| Crystal | Space group | Case | expt. | Method | Remark | Result |
|---|---|---|---|---|---|---|
| AgNO3 | R3m | keeping the KNO3 lattice | - | GW (G0W0 from PBE) | - | calculated band-gap energy 4.3 eV |
| SnSi5Ge6 | Cm | - | - | PBE | - | formation energy per atom 0.1 eV atom⁻¹ |
| MgSnO3 | C2/m | - | - | PBE | - | theoretical density 4.822 g/cm3; mean nearest-neighbour distance 2.006 angstrom; lattice parameter a 12.22 angstrom; cell parameter along the b axis 3.273 angstrom; c-axis lattice parameter 6.878 angstrom; ∠(a, c) of the conventional cell 107.0 deg |
| AlB3N4 | Pmm2 | at 4.5 GPa | - | vdW-DF2 | doubtful | orientationally averaged effective hole mass (harmonic average) 1.201 mₑ |
| TiSiO4 | P321 | - | - | PBE | - | CBM effective mass 2.18 mₑ |
| Hf3NbS8 | P2/m | +3% uniaxial strain along [010], other dimensions held | - | LDA | doubtful | density of states within about 0.4 eV of the Fermi energy 0.274 states/eV per atom |
| VSnO4 | Pnc2 | - | - | revPBE | - | net magnetic moment μ 0.2 μB per atom |
| NbTaC | P3m1 | - | - | PBE | - | calculated band-gap energy 0.0 eV |
| Si4GeSn3 | P2 | +3% uniaxial strain along [010] | - | GFN1-xTB (tight binding) | - | strain energy per atom 3.741 meV atom⁻¹; uniaxial stress σ (positive in tension) 1.539 GPa |
| ZrCl4 | P2/c | -0.75% biaxial strain in the (010) plane | - | PBE+D3(BJ) | without LO-TO splitting | maximum zone-center phonon frequency (no LO-TO splitting) 398 cm^-1 |
| t-ZrO2 | - | -3.6% biaxial strain parallel to (110), zero out-of-plane strain | unstrained ZrO2 (tetragonal, P42/nmc): band gap 5.8 eV | GW (G0W0 from PBE) | - | calculated band-gap energy 5.4 eV |
| Ca3SeTe2 | P-6m2 | - | - | PBE | - | cell volume per atom 31 Å3/atom |